Calculated properties

With r2SCAN+U+rVV10, we obtain for CrI2Cl (C2/m) a min. interlayer contact length of 4.00 Å.

Calculations on PtV2Se6 (C2/m) with r2SCAN+rVV10 yield a min. interlayer contact length of 3.46 Å.

With r2SCAN+rVV10, we obtain for orthorhombic FeTa2Se5 (Cmcm) a min. interlayer contact length of 3.66 Å.